* bare α-Al2O3(0001), surface Al atom (bonded to 3 O, and to C and Zn of the adsorbate; 0.3 Å above the adsorbate-free surface's top heavy atom) beside intact adsorbed ZnEt2, coverage 0.73 per nm²: r²SCAN ΔSCF on r²SCAN+rVV10 geometries (remark: its lab check passed, but had no case like this; at best metastable, as a reacted form is lower) core-level Al 2p3/2 binding-energy shift (relative to the substrate's own line) 0.13 eV, initial-state part of the Al 2p3/2 shift (relative to the substrate's own line) -0.11 eV, final-state (screening) part of the Al 2p3/2 shift (relative to the substrate's own line) 0.24 eV
* bare (110) face of NiAl, Al atom (bonded to 2 C and Cl, and to Ni of the surface) of intact adsorbed AlMe2Cl, surface coverage 1.08 nm⁻²: r²SCAN ΔSCF on r²SCAN+rVV10 geometries (remark: not checked against measurements) core-level Al 2p3/2 binding-energy shift (relative to Al bonded to 2 C and Cl in gaseous AlMe2Cl, after adding the adsorbate-free surface's work function) -3.14 eV, initial-state part of the Al 2p3/2 shift (relative to Al bonded to 2 C and Cl in gaseous AlMe2Cl, after adding the adsorbate-free surface's work function) -0.32 eV, final-state (screening) part of the Al 2p3/2 shift (relative to Al bonded to 2 C and Cl in gaseous AlMe2Cl, after adding the adsorbate-free surface's work function) -2.82 eV
* bare Mo(110) slab, Al atom (in C2H6Al; bonded to 2 C, and to 3 Mo of the surface) of the adsorbed product of the step AlMe3 → AlMe2* + Me*, surface coverage 0.89 nm⁻²: PBEsol ΔSCF on r²SCAN+rVV10 geometries (remark: not checked against measurements; the product may have lower forms) core-level Al 2p3/2 binding-energy shift (relative to Al bonded to 3 C in gaseous AlMe3, after adding the adsorbate-free surface's work function) -2.31 eV
* β-Si3N4(0001) termination carrying 6.0 NH2 + 6.0 NH per nm², Al atom (bonded to 3 Cl, and to N of the surface) of intact adsorbed AlCl3, surface coverage 0.67 nm⁻²: r²SCAN ΔSCF on r²SCAN+rVV10 geometries (remark: not checked against measurements) core-level Al 2p3/2 binding-energy shift (relative to Al bonded to 3 Cl in gaseous AlCl3) -3.71 eV, initial-state part of the Al 2p3/2 shift (relative to Al bonded to 3 Cl in gaseous AlCl3) -2.56 eV, final-state (screening) part of the Al 2p3/2 shift (relative to Al bonded to 3 Cl in gaseous AlCl3) -1.15 eV
* bare Cu(111) slab, Al atom (in Al2Cl5; bonded to 3 Cl, and to 3 Cu of the surface; one of 2 alike) of reacted Al2Cl6 (split into Al2Cl5 (on Cu) and Cl (on Cu)), surface coverage 1.14 nm⁻²: RPBE ΔSCF on r²SCAN+rVV10 geometries (remark: not checked against measurements; other products may be lower) core-level Al 2p3/2 binding-energy shift (relative to Al bonded to 4 Cl in gaseous Al2Cl6, after adding the adsorbate-free surface's work function) -3.67 eV
* amorphous SiO2 surface at a coverage of 4.1 Si-CH3 groups per nm², Al atom (bonded to 3 C, and to O of the surface) of intact adsorbed AlEt3, surface coverage 0.69 nm⁻²: HSE06 ΔSCF on r²SCAN+rVV10 geometries (remark: not checked against measurements; one small patch, and a learned potential made the glass; at best metastable, as a reacted form is lower) core-level Al 2p3/2 binding-energy shift (relative to Al bonded to 3 C in gaseous AlEt3) -1.96 eV
* bare RuAl(110), Al atom (bonded to 3 C, and to 2 Ru and Al of the surface) of intact adsorbed AlMe3, coverage 1.00 per nm²: RPBE ΔSCF on r²SCAN+rVV10 geometries (remark: not checked against measurements) core-level Al 2p3/2 binding-energy shift (relative to Al bonded to 3 C in gaseous AlMe3, after adding the adsorbate-free surface's work function) -1.91 eV
* bare Ru(0001) slab, Al atom (in CH3Al; bonded to C, and to 3 Ru of the surface) of reacted AlHMe2 (split into CH4Al (on Ru) and CH3 (on Ru)), surface coverage 0.99 nm⁻²: r²SCAN ΔSCF on r²SCAN+rVV10 geometries (remark: not checked against measurements; other products may be lower) core-level Al 2p3/2 binding-energy shift (relative to Al bonded to H and 2 C in gaseous AlHMe2, after adding the adsorbate-free surface's work function) -2.55 eV, initial-state part of the Al 2p3/2 shift (relative to Al bonded to H and 2 C in gaseous AlHMe2, after adding the adsorbate-free surface's work function) 0.98 eV, final-state (screening) part of the Al 2p3/2 shift (relative to Al bonded to H and 2 C in gaseous AlHMe2, after adding the adsorbate-free surface's work function) -3.53 eV
* p(2×2)-O/Ir(111) (0.25 ML, fcc hollow), Al atom (in C4H10Al; bonded to 2 C, and to O and 2 Ir of the surface) of reacted AlEt3 (split into C4H10Al (on Ir and O) and C2H5 (on O)), surface coverage 0.98 nm⁻²: r²SCAN ΔSCF on r²SCAN+rVV10 geometries (remark: not checked against measurements; other products may be lower) core-level Al 2p3/2 binding-energy shift (relative to Al bonded to 3 C in gaseous AlEt3, after adding the adsorbate-free surface's work function) -0.49 eV, initial-state part of the Al 2p3/2 shift (relative to Al bonded to 3 C in gaseous AlEt3, after adding the adsorbate-free surface's work function) 2.04 eV, final-state (screening) part of the Al 2p3/2 shift (relative to Al bonded to 3 C in gaseous AlEt3, after adding the adsorbate-free surface's work function) -2.53 eV
* Si(100)-(2×1) with the dangling bond of every dimer atom saturated by one F, Al atom (in C2H6Al; bonded to 2 C, and to 2 F of the surface) of reacted AlMe3 (split into C2H6AlF (with F from the slab, on F) and CH3 (on Si)), surface coverage 0.85 nm⁻²: HSE06 ΔSCF on r²SCAN+rVV10 geometries (remark: not checked against measurements; other products may be lower) core-level Al 2p3/2 binding-energy shift (relative to Al bonded to 3 C in gaseous AlMe3) 0.40 eV
* AlN(10-10) with one NH2 adsorbed at each top-layer Al site and one H at each top-layer N site, Al atom (in C3H9AlNO; bonded to O and N, and to 2 N of the surface) of the adsorbed product of the step N-AlMe(OiPr)* + NH3 → N-Al(NH2)(OiPr)* + CH4 (earlier: AlMe2(OiPr) monomer binds at N-H and loses Me as CH4), surface coverage 1.08 nm⁻²: HSE06 ΔSCF on r²SCAN+rVV10 geometries (remark: its lab check passed, but had no case like this; the product may have lower forms) core-level Al 2p3/2 binding-energy shift (relative to the substrate's own line) 0.29 eV
* bare Rh(111) slab, Al atom (bonded to H and 2 C, and to 3 Rh of the surface) of intact adsorbed AlHMe2, surface coverage 1.01 nm⁻²: RPBE ΔSCF on r²SCAN+rVV10 geometries (remark: not checked against measurements; at best metastable, as a reacted form is lower) core-level Al 2p3/2 binding-energy shift (relative to Al bonded to H and 2 C in gaseous AlHMe2, after adding the adsorbate-free surface's work function) -1.95 eV
* gaseous triethoxoaluminium (Al(OEt)3), Al atom (bonded to 3 O), isolated molecule: HSE06 ΔSCF on r²SCAN+rVV10 geometries (remark: its lab check passed, but lacked some of these elements) core-level Al 2p3/2 binding-energy shift (relative to Al bonded to 3 Cl in gaseous AlCl3) -2.59 eV
* gaseous hydridodimethylaluminium (AlHMe2), Al atom (bonded to H and 2 C), single molecule in vacuum: HSE06 ΔSCF on r²SCAN+rVV10 geometries (remark: its lab check passed, but lacked some of these elements) core-level Al 2p3/2 binding-energy shift (relative to Al bonded to 3 Cl in gaseous AlCl3) -2.88 eV